Simulation summary

formula & case & theory & Hirshfeld atomic charge of Sc [e] & per-atom Cl Hirshfeld charge [e] & Hirshfeld charge on the OSiMe3 ligand [e] \\
\hline
gaseous ScCl2(OSiMe3) & name: dichloro(trimethylsiloxo)scandium & ωB97X-D3(BJ) & 0.75 & -0.27 & -0.20 \\